Computed values

| Compound | Space group | Functional | Calculated smallest direct gap [eV] | Density [g cm⁻³] |
|---|---|---|---|---|
| BaSrSbH | Cmcm | HSE06 hybrid DFT | 1.15 | 4.51 |